r2SCAN+rVV10 predicts that benzaldehyde adsorbed on Ru(0001), with a full layer of H in fcc hollows (undissociated, 0.99 molecules/nm²) (remark: not checked against measurements) has an adsorbate binding energy E_b (more negative = stronger binding) of -0.71 eV.

rev-vdW-DF2 gives CH2CCH2 adsorbed on Mo(321) (remark: this method missed its lab check) an adsorption energy ΔE_ads (exothermic negative) of -3.04 eV and a reaction energy of formation from gaseous CH4 and gaseous H2 of 1.66 eV.

vdW-DF2 predicts that tBuCOOH adsorbed on bare Cu(111) (coverage 1.14 per nm², intact) (remark: the same calculation in r2SCAN+rVV10 missed its lab check) has an adsorbate binding energy E_b (more negative = stronger binding) of -0.46 eV.

rev-vdW-DF2//r2SCAN+rVV10 predicts that the SiCl2/monoclinic HfO2(-111) adsorption system, bare surface (undissociated, 0.76 molecules/nm²) (remark: not checked against measurements; a bond of the surface opens) has an adsorbate binding energy E_b (more negative = stronger binding) of -0.88 eV.

ωB97M-V//r2SCAN+rVV10 predicts that HCl adsorbed on hydroxylated wurtzite ZnO(10-10), with 3.0 terminal OH, 3.0 bridging OH and 3.0 H2O per nm² (coverage 0.75 per nm², intact) (remark: not checked against measurements; at best metastable, as a reacted form is lower in r2SCAN+rVV10) has an adsorbate binding energy E_b (more negative = stronger binding) of -0.37 eV.

HSE06-D3//r2SCAN+rVV10 gives AlEt3 adsorbed on Ge(100)-(2×1), with one H on each dimer atom (undissociated, 0.78 molecules/nm²) (remark: not checked against measurements; counts from the monomer, though the vapour can be largely dimers) an adsorbate binding energy E_b (more negative = stronger binding) of -0.90 eV.

r2SCAN+rVV10 predicts that Ga(NMe2)3 adsorbed on fluorinated bixbyite In2O3(111), with 10.1 F per nm² (undissociated, 0.56 molecules/nm²) (remark: not checked against measurements; the gap nearly closes, so it's sensitive to the cell and method; one of several forms of this termination; counts from the monomer, though the vapour can be largely dimers; a bond of the surface opens) has an adsorbate binding energy E_b (more negative = stronger binding) of -3.54 eV.

rev-vdW-DF2//r2SCAN+rVV10 gives HNEt2 adsorbed on bare α-Al2O3(0001) (undissociated, 0.73 molecules/nm²) an adsorbate binding energy E_b (more negative = stronger binding) of -2.10 eV.

rev-vdW-DF2//r2SCAN+rVV10 predicts that SiI4/monolayer MoS2, freestanding (undissociated, 0.72 molecules/nm²) (remark: not checked against measurements) has an adsorbate binding energy E_b (more negative = stronger binding) of -0.55 eV.

ωB97M-V//r2SCAN+rVV10 gives Sn(NMe2)4 adsorbed on α-cristobalite SiO2(101) with 4.9 Si-CH3 per nm² (undissociated, 0.61 molecules/nm²) (remark: not checked against measurements; at best metastable, as a reacted form is lower in r2SCAN+rVV10) an adsorbate binding energy E_b (more negative = stronger binding) of -0.69 eV.

RPBE//rev-vdW-DF2 predicts that cyclo[CH2CH2CH2CHCH] adsorbed on Ni/Si-terminated NiSi(010) (axes b < a < c) (remark: the same calculation in rev-vdW-DF2 missed its lab check) has an adsorption energy ΔE_ads (exothermic negative) of -0.82 eV and a reaction energy of formation from gaseous CH4 and gaseous H2 of 4.55 eV.

HSE06-D3//r2SCAN+rVV10 gives HF adsorbed on GaAs(100)-(2×2), ending in As-S pairs (undissociated, 0.78 molecules/nm²) (remark: not checked against measurements) an adsorbate binding energy E_b (more negative = stronger binding) of -0.34 eV.

rev-vdW-DF2//r2SCAN+rVV10 gives 3-hexyne adsorbed on β-Si3N4(0001) with 6.0 NH2 and 6.0 NH per nm² (coverage 0.67 per nm², intact) (remark: not checked against measurements) an adsorbate binding energy E_b (more negative = stronger binding) of -0.46 eV.

RPBE//rev-vdW-DF2 predicts that WCl3 on Si-terminated tetragonal WSi2(112) (remark: the same calculation in rev-vdW-DF2 missed its lab check) has an adsorption energy ΔE_ads (exothermic negative) of -3.88 eV and an E_form (ref. W(s), HCl(g), H2(g)) of -2.40 eV.

RPBE//rev-vdW-DF2 predicts that HCl* on Al-terminated θ-CuAl2(001) with 5.5 Cl* per nm² already present (surface cell area 1.46 nm²) (remark: the same calculation in rev-vdW-DF2 missed its lab check on clean surfaces; an adsorbed state may be short-lived) has an adsorption energy ΔE_ads (exothermic negative) of 0.04 eV.

vdW-DF2 predicts that SiH(NMe2)3 adsorbed on bare TiN(100) (undissociated, 0.86 molecules/nm²) (remark: the same calculation in r2SCAN+rVV10 missed its lab check) has an adsorbate binding energy E_b (more negative = stronger binding) of -0.37 eV.